15R-silicon carbide, (11-20)-plane biaxial strain: -0.8% by hybrid DFT (HSE06) → lowest optical phonon at the zone centre (negative if imaginary) 169.2 cm⁻¹
ScNiCoIn (F-43m), using the ScIrCoIn cell parameters by hybrid DFT (HSE06) (remark: without LO-TO splitting) → highest zone-center phonon frequency 248 cm-1